compound, case, functional, remark, result
amorphous Ga-Zn mixed oxide with a molar Ga-to-Zn ratio of 1:2, "Zn atom (with a share of the trapped electrons; neighbours O at 1.96, 2.03 and 2.06 Å; nearest metal Zn at 2.40 Å; 1.92 Å from the defect) at an O vacancy holding one H (charge -1; as H on metal; the missing O was bonded to 1 Ga and 3 Zn; nearest metals Zn at 1.8 Å, Zn at 1.9 Å, Zn at 1.9 Å, Ga at 2.3 Å and Zn at 3.2 Å)", LAK on r2SCAN geometries, "such values missed their lab check; a learned potential made the glass; metals trap two of the electrons, and in HSE06 such forms are almost never as stable as charge +1", electric quadrupole interaction constant C_Q(⁶⁷Zn) -19.0 MHz; η (EFG) 0.74
amorphous Ga-Zn mixed oxide with a molar Ga-to-Zn ratio of 1:5, "Zn atom (bonded to 3 O; to 4 O without the defect; 3.00 Å from the defect) at interstitial H (charge -1; as H on metal; nearest metals Zn at 1.6 Å, Zn at 1.8 Å, Zn at 3.0 Å, Zn at 3.0 Å and Zn at 3.2 Å)", LAK on r2SCAN geometries, such values missed their lab check; a learned potential made the glass; usually not the lowest form at this charge, electric quadrupole interaction constant C_Q(⁶⁷Zn) 51.3 MHz
amorphous Ga-Zn mixed oxide with a molar Ga-to-Zn ratio of 1:1, "Zn atom (bonded to 4 O; 3.99 Å from the defect) at interstitial H (charge -1; as H on metal; nearest metals Ga at 1.5 Å, Zn at 2.8 Å, Zn at 2.9 Å, Ga at 3.1 Å and Ga at 3.2 Å)", LAK on r2SCAN geometries, "such values missed their lab check; a learned potential made the glass; usually not the lowest form at this charge; the sign means little, as η is near 1", electric quadrupole interaction constant C_Q(⁶⁷Zn) 25.6 MHz